[r2SCAN] MgHgSi₂As₄ (I4̄, tetragonal), Sb_Si (site 2 of 2), 1 in 16 (remark: doubtful: the k-mesh, or the interpolation on it, may be too coarse): substitution energy = 1.48 eV
[EAM (force field)] Pt₁₂Ni₃Cu (P4/mmm, tetragonal): bulk modulus = 265 GPa
[AM05] Fe₂Sb₃(101̄1) surface (R3̄c, rhombohedral), 7.8 Å film: density of states within about 0.2 eV of the Fermi level = 0.954 states/eV per atom, spin polarisation near the Fermi level = -36.94 %, largest spin moment on one atom = 2.341 μB
[TASK] PtSSe (Cm, monoclinic), I_Se (site 3 of 4), 12.5% I: theoretical widest gap near the Fermi level = 0.206 eV, theoretical gap between filled and empty levels = 0.000 eV